First-principles data

| crystal | space group | case | functional | remark | result |
|---|---|---|---|---|---|
| interstitial H near the interface of ZrO2/SiO2 on Si(001) | - | 0.4 Å into the amorphous ZrO2 from interface 2, the first interface of SiO2 with ZrO2, bonded to 1 O at charge +1, bonded to 2 Zr at charge -1 | TASK | one site in one model; one charge is only metastable; the H stays a proton, with its electrons on the stack's own atoms; its depth differs with its charge; the same calculation in HSE06 missed its lab check | thermodynamic charge-state transition energy (0/-1) from the top of the silicon valence band -1.03 eV |
| indium gallium zinc oxide | P2/m | complex formed by substitutional nitrogen on the oxygen site and a zinc vacancy defect (N_O–Vac_Zn), cation-ordered structure, O site coordinated by 2 Ga + 2 Zn (mean distance 1.99 Å), total magnetic moment 2 μB for q = +1 and 1 μB for q = 0 | r²SCAN + one-dimensional multiphonon theory with HSE06 coupling | one charge is never the lowest (negative U); other routes probably dominate; such values missed their lab check badly, and real capture can be far faster | direct nonradiative multiphonon electron capture cross section at T = 300 K, initial charge state +1 1.7e-18 cm² |
| β-carborundum | - | hydrogen interstitial defect (H_i), N↑ − N↓ equivalent to 1 μB at q = 0 and 0 μB at q = -1, higher-lying local minimum at q = 0 | DD-r²SCAN | one charge is never the lowest (negative U); from an extrapolated curve; such barriers missed their lab check, and real ones can be far lower | E_b,p (classical, CC diagram, q = -1 before capture) 0.22 eV |
| bare β-Si3N4(0001) | - | Al atom (bonded to 3 N of the surface) of reacted AlMe2(OiPr) (split into Al (on N), 2 × CH3 (on Si) and C3H7O (on Si)), coverage 0.67 per nm² | PBEsol ΔSCF on r²SCAN+rVV10 geometries | not checked against measurements; the surface is metastable, as it has a lower form; other products may be lower | E_B(Al 2p3/2) − E_B(Al 2p3/2 of gaseous AlMe2(OiPr), site bonded to O and 2 C) 0.84 eV |
| Ge vacancy near the interface of pseudomorphic Ge on Si(001) | - | 2.2 Å into Ge from interface 1, 4-fold Ge-coordinated site | HSE06 | one site in one model; this method missed its lab check | thermodynamic charge-state transition energy (-1/-2) from the top of the silicon valence band 1.26 eV; CTL (-1/-2) depth below the Si CBM -0.13 eV |
| pristine Si(001)(2×1) | - | band of the antisymmetric Si-Cl stretch of Cl bonded to Si (one mode per cell) at the reacting site after the step SiCl2(g) → SiCl2* (at neighbouring atoms of two dimers in one row (bare Ge and bare Ge)), A_cell = 2.4 nm² | PBEsol | not checked against measurements; the product may have lower forms; rough, from few k-points | IR intensity per cell summed over both in-plane directions 51 km/mol |
| anatase TiO2 co-doped with 3 Ta and 1 Li on Ti sites per 16 formula units | - | lowest-energy ordering found, stress-free Pmm2 structure | r²SCAN+rVV10 | not checked against measurements | calculated energy gap 2.5 eV |
| single Co adatom on Ta(110) with Pd in a quarter of its top layer | - | - | r²SCAN+rVV10 | not checked against measurements; a lower route may have been missed; functionals disagree on its spin; the added element's arrangement is assumed | adatom–surface atom exchange barrier, E_ex 0.980 eV |
| NH2/H-terminated AlN(10-10) (one NH2 on each top-layer Al, one H on each top-layer N) | - | B atom (bonded to 3 Cl, and to N of the surface) of intact adsorbed BCl3, adsorbate coverage of 1.08 per nm² | r²SCAN+rVV10 | - | min. B-Cl bond distance 1.83 Å; largest bond length d(B–Cl) 1.87 Å; B–N bond length to the surface 1.58 Å; height relative to the topmost heavy atom of the surface before adsorption 1.4 Å |
| α-cristobalite SiO2(101) with 4.9 single silanols per nm² | - | band of the Si-Cl stretch of Cl bonded to Si (one mode per cell) at the reacting site after the step O-H* + SiMe3Cl → O-SiMe2Cl* + CH4, 1.6 nm² cell | r²SCAN+rVV10 | such values missed their lab check in r2SCAN+rVV10; the product may have lower forms; less sure, as it couples to atoms that were held | harmonic wavenumber 461 cm-1; harmonic frequency ω of the deuterated analog (D for H) 444 cm-1 |
| zinc-blende gallium(III) phosphide | - | platinum interstitial defect (Pt_i) | HSE06 | a lower state may be missing; a further charge may be stable; a charge may not be stable; this method missed its lab check | highest thermodynamically stable charge state 2 e |
| calcium- and niobium-codoped wurtzite GaN, with 8.33% and 4.17% of cation sites occupied, respectively | - | fully relaxed, single Ga42Ca4Nb2N48 SQS, single domain | LDA | not checked against measurements | stiffness matrix element C11 309 GPa; stiffness matrix element C12 133 GPa; stiffness matrix element C13 113 GPa; stiffness matrix element C33 314 GPa; stiffness matrix element C44 80 GPa |